The (102) surface of titanium cobalt gallium germanide (TiCoGa4Ge) (P4/mmm) (NM calculation) was studied in r²SCAN, where its electron work function equals 4.34 eV.
Within GGA-PBEsol, the (010) surface of tantalum niobium nitride (TaNb3N5) (Cm) is found to have an electron work function of 3.32 eV.
The (30-1) surface of Sc-Co-Al compound Sc2Co3Al9 (C2/c) (NM calculation) was studied in r²SCAN, where its electron work function equals 4.43 eV.
Within r²SCAN, the (011) surface of Hf6MnOs5 (Immm) (no spin) is found to have an electron work function of 3.72 eV.
The (001) surface of Ir-Ga compound IrGa (C2/m) was studied in r²SCAN, where its electron work function equals 4.99 eV.
The (0001) surface of Hf2W3Ru (R-3m) was studied in r²SCAN, where its electron work function equals 3.29 eV.
The (110) surface of Ta-Ru-Os compound Ta2RuOs (Fm-3m) was studied in r²SCAN+rVV10, where its electron work function equals 4.59 eV.
The (310) surface of Sc-Hf-Os compound ScHfOs2 (Fm-3m) was studied in GGA-PBEsol, where its electron work function equals 3.86 eV.